Simulation summary

1. Cs2PdH4 [P4_2/mnm, #136], (100) surface, t_film = 6.1 Å: HSE06 computed lowest direct band-gap energy E_dir 4.019 eV